## rearranged form of fluorinated wurtzite ZnO(10-10), with F, recoil ejection of F from the surface, kick 25° from the outward normal at a random open azimuth to the F atom, which has 2 F-Zn bonds to the surface and is outermost, 1.34 nm² cell at 0 K, one trajectory after a recoil of 6.659 eV
r2SCAN molecular dynamics results
highest force resisting the escape of F from the surface: 2.98 eV/Å
upward displacement of the F atom at maximum force: 0.80 angstrom
ejection angle from the surface normal as the F clears the surface: 45 degrees
lateral kinetic energy of the F atom as it clears the surface: 0.70 eV
slab kinetic energy as the F atom clears the surface: 0.40 eV
maximum atomic displacement in the slab as the F atom clears the surface: 0.63 angstrom